Calculated properties

Crystal & Space group & Case & Functional & Remark & Result \\
\hline
non-crystalline In-Ga oxide of metal composition In:Ga = 2:1 & - & In atom (bonded to 5 O; 3.74 Å from the defect) at an O vacancy (charge +2; the missing O was bonded to 4 In; nearest metals In at 2.2 Å, In at 2.3 Å, In at 2.3 Å, In at 2.5 Å and In at 3.6 Å) & DFT (r2SCAN) & such values missed their lab check, which had only other elements; a learned potential made the glass & ¹¹⁵In C_Q 127 MHz; electric field gradient asymmetry parameter 0.75 \\
Ga1 In1 O4 Zn1 & No. 160 & Sc_Ga defect, BTE-RTA at 300 K, ordered configuration, neutral defect density 1 × 10^20 cm^-3 & PBEsol (partly with r²SCAN force constants) + T-matrix and Boltzmann transport & the same calculation in r2SCAN missed its lab check; the real, disordered material conducts heat much less well & phonon mean free path (MFP) at which cumulative κ reaches 50% of the total 150 nm \\
p(2×2) asymmetric-dimer phase of clean Si0.5Ge0.5(100) & - & surface Si atom (bonded to 3 Ge, and to C of the adsorbate; 0.4 Å below the adsorbate-free surface's top heavy atom) beside reacted GaMe3 (split into C2H6Ga (on Ge) and CH3 (on Si)), coverage 0.82 × 10¹⁴ cm⁻² & r²SCAN+rVV10 & one random arrangement of the alloy; other products may be lower & smallest bond length d(Si–Ge) 2.40 Å; largest bond length d(Si–Ge) 2.45 Å; length of the Si-C bond to the adsorbed species 1.88 Å \\
TaCl5* → TaCl4* + Cl* on Si-terminated TaSi2(10-12) with 7.9 Cl nm⁻² preadsorbed & - & slab cell with a surface area of 1.53 nm² & rev-vdW-DF2 & this method missed its lab check on clean surfaces' barriers; the layer has a lower arrangement that the search missed; the saddle has no imaginary mode on a rigid slab; the surface itself rearranges; counts from the reactant's rearranged layer; the top may be too high, as its layer is in a higher form than the reactant's; may include a further rebuilding of the surface; it binds differently on the clean surface & ΔETS relative to the clean surface (gas-phase reference for both) 2.92 eV \\